First-principles data

Crystal  Space group  System  Functional  Remark  Result
gaseous SiMe(NH2)2  -  name: diamido(methyl)silicon  binary-encounter-Bethe (BEB) theory on Hartree-Fock orbitals with an ωB97M-V threshold  not checked against measurements  electron-impact ionization rate coefficient (Maxwellian electrons, kT = 2 eV) 8e-16 m³/s; electron-impact ionization rate coefficient (Maxwellian electrons, kT = 3 eV) 4e-15 m³/s; electron-impact ionization rate coefficient (Maxwellian electrons, kT = 5 eV) 1.9e-14 m³/s; electron-impact ionization rate coefficient (Maxwellian electrons, kT = 10 eV) 8.6e-14 m³/s
thermal ALD of TiAl on Al-terminated γ-TiAl(110) from TiI4, then AlI3, then H2  -  doses: 10 Pa for 2 s then 100 Pa for 10 s then 100 Pa for 10 s, with 5 s purges  a mean-field microkinetic model on r2SCAN+rVV10//rev-vdW-DF2 (worse than guessing on published processes)  this model missed its lab check; saturation is unsure, as dense layers rebuild the surface; the slab's lower magnetic state isn't used; etching; that may be false, as this functional puts deposition too far uphill; the amount may depend on the film's assumed reach  net Al growth per cycle (400 °C) -4.8 atoms/nm²; net Ti growth per cycle (400 °C) -4.8 atoms/nm²
free pair of neutral niobium and tantalum atoms  -  lowest electronic state found, classical scattering, repulsive part of the potential, vs. center-of-mass energy  scalar-relativistic PBE0  not checked against measurements  momentum-transfer cross section (at 100 eV) 4.66 Å²; momentum-transfer cross section (at 300 eV) 3.16 Å²; momentum-transfer cross section (at 1000 eV) 1.87 Å²; momentum-transfer cross section (at 3000 eV) 1.05 Å²
tetragonal BaTiO3  P4mm  Zr on Ti's site  DD-RSH-CAM  the perfect host is probably unstable at 0 K; this charge state isn't settled  distance from the Zr atom to its nearest neighbour, O (charge +2) 1.94 Å; displacement of the Zr atom from the lattice site (charge +2) 0.28 Å; distance from the Zr atom to its nearest neighbour, O (charge +1) 2.01 Å; displacement of the Zr atom from the lattice site (charge +1) 0.07 Å; distance from the Zr atom to its nearest neighbour, O (charge 0) 2.00 Å; displacement of the Zr atom from the lattice site (charge 0) 0.07 Å